Simulation summary

the homogeneous gas-phase protolytic reaction between MoH2(O)Cl2 and H2 producing MoH3(O)Cl and HCl was studied in ωB97M-V//ωB97X-D3(BJ) (ωB97X-V for some structures), where its Eckart tunneling factor at the highest transition state (100 °C) equals 1.4, its Eckart tunneling factor at the highest transition state (200 °C) equals 1.2, its Eckart tunneling factor at the highest transition state (300 °C) equals 1.2 and its Eckart tunneling factor at the highest transition state (400 °C) equals 1.1.
Within LAK on r²SCAN geometries, an O atom (bonded to 4 In; 3.59 Å from the defect) at an O vacancy (charge +2; the missing O was bonded to 3 In and 1 Ga; nearest metals Ga at 2.0 Å, In at 2.3 Å, In at 2.7 Å, In at 2.8 Å and In at 3.1 Å) in a-InGaO (In:Ga = 3:1) (remark: such values missed their lab check; a learned potential made the glass) is found to have a quadrupole coupling C_Q of ¹⁷O of 2.10 MHz.
The model's 2 O atoms bonded to two Al and one Ga in the amorphous Al2O3 in a stack of a-Al2O3-coated a-In3GaZn2O8 was studied in PBEsol on HSE06 geometries (remark: atoms' shifts narrowly missed their lab check; one small model of the interface), where its mean initial-state O 1s binding-energy shift (relative to the mean line inside the amorphous Al2O3) equals 0.26 eV, its lowest initial-state O 1s binding-energy shift (relative to the mean line inside the amorphous Al2O3) equals -0.12 eV and its highest initial-state O 1s binding-energy shift (relative to the mean line inside the amorphous Al2O3) equals 0.63 eV.
Within DFT (PBEsol), ZrO2:Ce (Pca2₁, Ce on 12.5% of cation sites) (epitaxially strained to the (001) plane of the polar phase at -2% biaxial strain, in its own lowest-energy orientation, single Zr28Ce4O64 SQS) (remark: not checked against measurements) is found to have a shortest edge of the pseudocubic cell of 5.000 Å, a middle edge of the pseudocubic cell of 5.184 Å and a longest edge of the pseudocubic cell of 5.316 Å.
Within r²SCAN+rVV10, a free-standing (-111) slab of monoclinic (P21/c) ZrO2 with 6 cation layers (bare, doped with 1 Al for Zr and 1 interstitial H per 44 Å² cell, dopants in the middle layers) (remark: not checked against measurements) is found to have a mean change on doping in the bond vectors of cation layer 1 (counted from the surface, mean of both faces) of 0.06 Å, a mean change on doping in the bond vectors of cation layer 2 (counted from the surface, mean of both faces) of 0.07 Å and a mean change on doping in the bond vectors of cation layer 3 (counted from the surface, mean of both faces) of 0.17 Å.
Within r²SCAN+rVV10, a C atom (bonded to H and 2 C; one of 5 alike) of intact adsorbed SiPh(OMe)3 on clean Cu(111) surface (adsorbed at a surface density of 0.67 × 10¹⁴ per cm²) is found to have a bond length C-H of 1.09 Å, a bond length C-C of 1.40 Å and a height above the adsorbate-free surface's top heavy atom of 2.7 Å.
A pair made of substitutional N on the O site and substitutional Ca on the Y site in cubic Y2O3 (No. 206) (charge +1, spin 1/2, on the Y site with 6 O at a mean 2.28 Å, about C1 symmetry, nucleus: Y with 6 O at 2.24 to 2.35 Å, 5.01 Å from the atom with the most spin) was studied in HSE06 hybrid DFT, where its net spin on the atom (in its Voronoi cell) equals 0.001 electrons, its net p spin on the atom (in its PAW sphere) equals 0.001 electrons and its net d spin on the atom (in its PAW sphere) equals 0.001 electrons.
the wet-etch reaction in which aqueous HF2⁻ breaks the Si-Si bond of silicon modeled as a SiH2(SiH3)-SiH3 cluster (associative alternative to the lowest reaction path identified, at 1 M etchant with 2 more explicit waters) was studied in LC-ωPBE-D3(BJ)/SMD//B3LYP-D4 (remark: this method missed its lab check), where its Gibbs energy barrier at 25 °C (largest rise from the reactants or any minimum reached first) equals 119.3 kJ/mol.
Within optB88-vdW//rev-vdW-DF2, N2H4 adsorbed on Ir(111) precovered with 2.5 Me-amd per nm² (1.61 nm² cell, Me-amd: N,N'-dimethylacetamidinate) (remark: the same calculation in rev-vdW-DF2 missed its lab check on clean surfaces) is found to have an adsorption energy (negative if bound) of -1.31 eV.
Within RPBE on r²SCAN geometries, Ti solute in Pd2Si (No. 189) (chemical potentials bounded by the elemental phases or spontaneous vacancy formation, competing compounds not considered) (remark: the same calculation in r2SCAN missed its lab check) is found to have an equilibrium activation energy of diffusion by Pd vacancies, from its most stable site (Pd-rich) of 4.19 eV and an equilibrium activation energy of diffusion by Pd vacancies, from its most stable site (Si-rich) of 1.65 eV.
An O atom (bonded to 1 Ga and 3 Zn; to 1 Ga and 2 Zn without the defect; 3.78 Å from the defect) at an O vacancy (charge 0; the missing O was bonded to 4 Zn; nearest metals Zn at 1.7 Å, Zn at 1.8 Å, Zn at 2.0 Å, Zn at 3.1 Å and Zn at 3.3 Å) in a-GaZnO (Ga:Zn = 1:2) was studied in LAK on r²SCAN geometries (remark: such values missed their lab check; a learned potential made the glass), where its quadrupole coupling C_Q of ¹⁷O equals 3.11 MHz.
A Zn atom (bonded to 4 O; 3.74 Å from the defect) at interstitial H (charge -1; as H on metal; nearest metals Ga at 1.6 Å, Ga at 2.5 Å, Ga at 2.9 Å, Ga at 3.0 Å and Ga at 3.2 Å) in a-GaZnO (Ga:Zn = 2:1) was studied in r2SCAN meta-GGA (remark: such values missed their lab check; a learned potential made the glass; usually not the lowest form at this charge), where its quadrupole coupling C_Q of ⁶⁷Zn equals 28.5 MHz and its field-gradient asymmetry η equals 0.89.
the wet-etch step in which water cleaves the Sn-O bond of Sn(OH)3-OSi(OH)3 (cluster model of Sn silicate) (neat H₂O, hydrolytic route, 3 added explicit H₂O) was studied in LC-ωPBE-D3(BJ)/SMD//B3LYP-D4 (remark: this method missed its lab check; includes the metal's uptake of water; the metal may hold too few waters; forms with a further bridge, which can be much lower, were left out), where its Gibbs energy of the product complex relative to the separated reactants (25 °C) equals -24.4 kJ/mol.
Se-substituted GaP (F-43m, P-site dopant fraction 6.25%, dopant concentration 1.5×10²¹ cm⁻³) (periodic dopants in charge state q = 0, undoped lattice parameters from r2SCAN, w/o SOC) was studied in HSE06 on r²SCAN geometries (remark: not checked against measurements), where its shift of the valence band edge on doping (aligned at the host's cores) equals -0.112 eV, its spectral weight kept by the valence band edge equals 98 %, its share of the valence band edge on Se equals 3.6 %, its shift of the conduction band edge on doping (aligned at the host's cores) equals -0.183 eV, its spectral weight kept by the conduction band edge equals 76 % and its share of the conduction band edge on Se equals 5.5 %.
O-site C with added H close to the a-HfO2/a-In2O3 interface (a-In2O3 side of interface 1, d = 6.4 Å) was studied in r2SCAN meta-GGA (remark: one site in one model; shallow levels aren't counted; includes a wider rearrangement of the stack), where its stable charge across the gap of amorphous In2O3 equals 7 e.
Within optB88-vdW//rev-vdW-DF2, bond scission in HCOOH* to give HCO* and OH* on Ru(0001) with a pre-existing PF3 adlayer of density 2.9 nm⁻² (supercell area of 1.02 nm²) (remark: the same calculation in rev-vdW-DF2 missed its lab check on clean surfaces' barriers; any barrier to entering the layer is left out) is found to have an energy of the transition state relative to the gas-phase reactant of -0.61 eV.
Within r2SCAN meta-GGA, an O atom (bonded to 1 In and 3 Zn; 3.32 Å from the defect) at an O vacancy holding one H (charge -1; as H on metal; the missing O was bonded to 2 In and 2 Zn; nearest metals Zn at 1.9 Å, In at 1.9 Å, Zn at 2.4 Å, In at 2.6 Å and Zn at 3.0 Å) in a-InZnO (In:Zn = 1:2) (remark: such values missed their lab check; a learned potential made the glass; it may ionize in a larger cell; metals trap two of the electrons, and in HSE06 such forms are almost never as stable as charge +1) is found to have a quadrupole coupling C_Q of ¹⁷O of 2.02 MHz and a field-gradient asymmetry η of 0.89.
The O atom (of those within 4 Å) whose 1s level changes most at an O vacancy (charge +2) in amorphous In-Ga-Zn oxide (In:Ga:Zn = 1:4:1) was studied in r²SCAN with half a core hole (remark: such values missed their lab check; a learned potential made the glass; most sites include a lasting rearrangement of the glass), where its onset of the O K-edge absorption (where the cross-section reaches 0.25 Mb, with 1 eV broadening, calibrated to ZnO's measured peak, mean over the 3 sites where it's bonded to 1 Ga and 2 Zn) equals 532.05 eV, its onset of the O K-edge absorption (where the cross-section reaches 0.25 Mb, with 1 eV broadening, calibrated to ZnO's measured peak, mean over the 3 sites where it's bonded to 2 In and 2 Ga) equals 531.89 eV, its onset of the O K-edge absorption (where the cross-section reaches 0.25 Mb, with 1 eV broadening, calibrated to ZnO's measured peak, mean over the 5 sites where it's bonded to 1 In and 2 Ga) equals 531.85 eV, its onset of the O K-edge absorption (where the cross-section reaches 0.25 Mb, with 1 eV broadening, calibrated to ZnO's measured peak, mean over the 3 sites where it's bonded to 1 In, 1 Ga and 1 Zn) equals 531.62 eV, its centroid of the O K-edge absorption (over 528 to 548 eV, with 1 eV broadening, calibrated to ZnO's measured peak, mean over 34 sites) equals 539.00 eV and its centroid of the O K-edge absorption (over 528 to 548 eV, with 1 eV broadening, calibrated to ZnO's measured peak, lowest of 34 sites) equals 538.14 eV.
Within binary-encounter-Bethe (BEB) theory on G0W0 levels//ωB97X-D3(BJ), gaseous InH2(NH3) (name: amminedihydridoindium) (remark: not checked against measurements) is found to have an electron-impact ionization rate coefficient (Maxwellian electrons, kT = 2 eV) of 1.1e-15 m³/s, an electron-impact ionization rate coefficient (Maxwellian electrons, kT = 3 eV) of 5.2e-15 m³/s, an electron-impact ionization rate coefficient (Maxwellian electrons, kT = 5 eV) of 2.2e-14 m³/s and an electron-impact ionization rate coefficient (Maxwellian electrons, kT = 10 eV) of 8.2e-14 m³/s.
Within r²SCAN on r²SCAN+rVV10 geometries, a Cl atom (bonded to Cl, and to Si of the surface) of intact adsorbed Cl2 on beta-Si3N4 (0001) (clean surface) (adsorbed at a surface density of 0.67 × 10¹⁴ per cm²) (remark: the surface is metastable, as it has a lower form; at best metastable, as a reacted form is lower) is found to have a Bader charge of Cl (ground state) of -0.08 e.
An ordered monolayer of the phosphonic acid C6H7O3P (R-PO(OH)2 → RPO3* + H2, R = phenyl) on clean RuAl(110) was studied in BEEF-vdW on rev-vdW-DF2 geometries (remark: this kind of calculation missed its lab check; r2SCAN+rVV10's magnetism here may be an artefact; at one density or more, the molecules pull a cation off the surface, and may etch it), where its packing density with the lowest energy per molecule (out of 3.19 and 3.99) equals 3.19 molecules/nm².
bulk ZnSe (F-43m) in which 1.56% of the zinc sites are occupied by sodium (impurity density 3.4×10²⁰ cm⁻³) (periodic dopants in charge state q = 0, undoped lattice parameters from r2SCAN, w/o SOC) was studied in TASK on r²SCAN geometries (remark: not checked against measurements), where its Fermi level below the valence band edge (undoped host with as many holes in rigid bands) equals 0.092 eV and its density of states at the Fermi level (undoped host with as many holes in rigid bands) equals 5.7e+21 per eV per cm³.
Within DFT (PBEsol), vacancy-compensated Ba-doped Pca2₁ Hf0.25Zr0.75O2, Ba on 6.25% of cation sites and vacancies on 3.12% of O sites (zero stress, single Zr23Hf7Ba2O62 SQS, homogeneous polarization switching via Pbcm, O ions crossing the cation planes) (remark: the same calculation in r2SCAN+rVV10 missed its lab check; real films switch at far lower fields) is found to have an intrinsic coercive field from the path's steepest slope (forward) of 15.8 MV/cm and an intrinsic coercive field from the path's steepest slope (backward) of 15.8 MV/cm.
the vapor-phase reaction between the acetylacetonato complex Cu(acac) and NH3 yielding CuH(acac)(NH2) (acac: acetylacetonate) was studied in transition-state theory with Eckart tunneling on PBE0-D3(BJ)//ωB97X-D3(BJ) (remark: the same calculation in ωB97M-V missed its lab check on rates; needs a change of spin, so may be far slower; may be far slower at low pressure; a path in another spin may be far faster), where its log10 of the rate constant in cm³ molecule⁻¹ s⁻¹ (100 °C, triplet path, high-pressure limit) equals -43.5, its log10 of the rate constant in cm³ molecule⁻¹ s⁻¹ (200 °C, triplet path, high-pressure limit) equals -37.0, its log10 of the rate constant in cm³ molecule⁻¹ s⁻¹ (300 °C, triplet path, high-pressure limit) equals -32.7 and its log10 of the rate constant in cm³ molecule⁻¹ s⁻¹ (400 °C, triplet path, high-pressure limit) equals -29.6.
In2O3 (Ia-3) doped with silicon to 4.8×10²⁰ cm⁻³ (1.56% of the indium sites) (dopants: neutral and periodic, site neighbors: 6 O, lattice: undoped r2SCAN, site symmetry: -3, SOC: off) was studied in TASK on r²SCAN geometries (remark: not checked against measurements; another form is close in energy, and other methods may prefer it), where its Fermi level above the conduction band edge (undoped host with as many electrons in rigid bands) equals 0.758 eV and its density of states at the Fermi level (undoped host with as many electrons in rigid bands) equals 1.1e+21 per eV per cm³.
Within r²SCAN+rVV10, a top Cu atom (originally bonded to 1 O) carrying 1 Cl and 1 TMEDA (the surface has 1 H on its O atoms; TMEDA = tetramethylethylenediamine) on pristine Cu2O(111) surface (1.24 nm² supercell) (remark: another spin state is close in energy; its electronic state is in doubt) is found to have a Bader charge of the Cu atom of 0.51 e, a total Bader charge of the ligands of -0.40 e, an outward displacement of the Cu atom of 1.97 Å and a number of the Cu atom's remaining bonds to the surface of 0.
Within DFT-LDA, Sr- and Nb-codoped o-Hf0.5Zr0.5O2 (Pca2₁), Sr at 6.25% and Nb at 12.5% of the cation sublattice (zero pressure, one Hf13Zr13Nb4Sr2O64 SQS) (remark: not checked against measurements) is found to have a mean optical permittivity of 5.49.
Within ωB97X-D3(BJ), the homogeneous gas-phase protolytic reaction between BH2Br and H2 producing BH3 and HBr is found to have an activation entropy at 298 K and 1 bar (from separated reactants, singlet path) of -113.6 J/(mol K) and a zero-point contribution to the activation enthalpy (from separated reactants, singlet path) of 13.3 kJ/mol.
Within RPBE ΔSCF on r²SCAN+rVV10 geometries, a surface Co atom (bonded to H and 9 Co, and to Si of the adsorbate; 0.1 Å above the adsorbate-free surface's top heavy atom; one of 3 alike) beside reacted SiH3Cl (split into ClH2Si (on Co) and H (on Co)) on clean Co(0001) surface (adsorbed at a surface density of 1.19 × 10¹⁴ per cm²) (remark: its lab check passed, but had no case like this; its calibration, in a metal, may not carry over; other products may be lower; about the mean of a spin-split line) is found to have a core-level Co 2p3/2 binding energy (from the Fermi level, calibrated to one measured line) of 778.32 eV.
the reaction HfF4(g) + 3 SiH3CH3(g) → HfSi(s) + 2 SiF2(g) + 3 H2(g) + 3 CH4(g) was studied in RPBE//rev-vdW-DF2 (remark: this method missed its lab check, putting depositions too far uphill), where its electronic reaction energy equals 2.14 eV, its reaction free energy with each gas at 1 bar (200 °C) equals -0.04 eV, its reaction free energy with each gas at 1 bar (300 °C) equals -0.49 eV and its reaction free energy with each gas at 1 bar (400 °C) equals -0.93 eV.
Within PW6B95-D3(BJ)//ωB97X-D3(BJ), the homogeneous gas reaction in which Ru(CH2CHCHCH2)(CO)2 oxidatively adds SiH2Cl2 to afford RuH(CH2CHCHCH2)(SiHCl2)(CO)2 (remark: the same calculation in ωB97M-V missed its lab check on transition metals' reaction enthalpies; a species has a lower, rearranged form; the bond is only partly broken in the product) is found to have a reaction enthalpy at 298 K of -126.2 kJ/mol.
An O atom (bonded to 2 In and 1 Zn; 3.16 Å from the defect) at interstitial H (charge -1; as H on metal; nearest metals Ga at 1.8 Å, In at 2.1 Å, Ga at 2.5 Å, Zn at 2.6 Å and Ga at 2.6 Å) in amorphous 1:3:2 indium-gallium-zinc oxide was studied in r2SCAN meta-GGA (remark: not checked against measurements; a learned potential made the glass; usually not the lowest form at this charge; without the cell's charged background, about 0.2 eV higher per unit of positive charge; with the core hole its sign may differ), where its initial-state O 1s binding-energy shift (relative to its element's mean in the defect-free film) equals -0.43 eV and its initial-state O 1s binding-energy shift (relative to the same atom without the defect) equals -0.20 eV.